First-principles data

crystal; method; remark; lg(k_fwd/s⁻¹) at 200 °C; lg(k_fwd/s⁻¹) at 300 °C; lg(k_fwd/s⁻¹) at 400 °C; base-10 logarithm of the per-site reverse rate constant in s⁻¹ at 300 °C and unit coverages
the reaction CH2C(CH)CH2* → CH2C(CH)CH* + H* on Ru/Si-terminated CsCl-type RuSi(110); harmonic transition-state theory on optB88-vdW//rev-vdW-DF2; the same calculation in rev-vdW-DF2 missed its lab check on barriers; 4.4; 5.9; 6.9; 9.8